r²SCAN gives Co5Ni3 (Cmmm) a magnetic moment of 1.42 μB per atom. r²SCAN gives Pd7Te (Fm-3m) a magnetic moment of 0.00 μB per atom. r2SCAN+U predicts that Ni29Ir2O32 (C2/m) has a magnetic moment of 0.10 μB per atom. r²SCAN gives HfTiRu2 (P4/mmm) a magnetic moment of 0.00 μB per atom. r²SCAN gives ScSb5O14 (P2_1) a magnetic moment of 0.00 μB per atom. r²SCAN predicts that Mo12FeSi3 (Pmmm) has a magnetic moment of 0.00 μB per atom. r²SCAN predicts that Ge3As4O12 (I-43d) has a magnetic moment of 0.00 μB per atom. r²SCAN predicts that InHf3S6 (P-31m) has a magnetic moment of 0.00 μB per atom. HSE06 gives CaHf3O7 (Cmcm) a magnetic moment of 0.00 μB per atom. vdW-DF-cx predicts that Rb2Na4Ba6Sr3Te12 (R3) has a magnetic moment of 0.00 μB per atom. r²SCAN predicts that Na4Pd7Ga6 (Im-3m) has a magnetic moment of 0.00 μB per atom. HSE06 gives BaLu2O4 (Cmcm) a magnetic moment of 0.00 μB per atom. r²SCAN gives Zr11N12 (P-3m1) a magnetic moment of 0.00 μB per atom. r2SCAN+rVV10 predicts that LiAlSi2P4 (I-4) has a magnetic moment of 0.00 μB per atom. r²SCAN predicts that RbCuAu4 (P-6m2) has a magnetic moment of 0.00 μB per atom. r²SCAN gives GdLuAl2O6 (Pmn2_1) (remark: the magnetic order is undecided) a magnetic moment of 0.70 μB per atom.